Simulation summary

[a mean-field microkinetic model on rev-vdW-DF2 (worse than guessing on published processes)] three-step thermal Rh ALD on Rh(211) (Rh(acac)(COD) → O₂ → H₂), doses: 10 Pa for 2 s then 100 Pa for 10 s then 100 Pa for 10 s, with 5 s purges, acac: acetylacetonate, cod: 1,5-cyclooctadiene (remark: this model missed its lab check; every site acts as a step edge in the model; the precursor already loosens a ligand as it lands; the model has no sink for the precursor's carbon, so any that stays limits growth; saturation is unsure, as dense layers rebuild the surface; self-limited growth): net growth per cycle (GPC) of Rh at 200 °C = 1.5 atoms/nm², net growth per cycle (GPC) of Rh at 300 °C = 1.5 atoms/nm², net growth per cycle (GPC) of Rh at 400 °C = 1.5 atoms/nm²